{"formula": "(1 1 0)-oriented monoclinic Zr2VN2 surface", "sg": "C2/m", "case": "8.2 Å film", "xc": "GGA-PBEsol", "work function [eV]": 2.94}
{"formula": "(1 1 0)-oriented orthorhombic Pt3Ni surface", "sg": "Pmmm", "case": "8.8 Å film", "xc": "HSE12", "density of states within about 0.2 eV of the Fermi level [states/eV per atom]": 0.360, "spin polarisation near the Fermi level [%]": -3.69, "largest spin moment on one atom [μB]": 1.547}
{"formula": "CrGe2F6", "sg": "P-1", "case": "sheet, 1 layer", "xc": "HSE", "mean electron effective mass [electron masses]": 1.64}
{"formula": "orthorhombic LaAlSe2", "sg": "Pmc21", "xc": "r²SCAN", "volume [Å³ per atom]": 25.0}